Computed values

## dicalcium nitride (Ca$_2$N) [R$\bar{3}$m, no. 166], (0001)-plane biaxial strain: +0.75%
revPBE results
remark: without LO-TO splitting
highest Γ-point phonon frequency: 387 cm⁻¹